Simulation summary

CoLa2PdSi4 (space group Amm2) was studied in GGA-PBEsol, where its cell volume per atom equals 18.4 Å3/atom.